Zr$_2$WMn$_3$ (R-3m) by r2SCAN => absorption of a small sphere in water (400 to 700 nm) 11 μm²/μm³, absorption of a small sphere in water (700 to 1350 nm) 3.5 μm²/μm³
Zn$_5$Al$_7$ (Pmm2) by r2SCAN => absorption of a small sphere in water (400 to 700 nm) 4.2 μm²/μm³, absorption of a small sphere in water (700 to 1350 nm) 1.1 μm²/μm³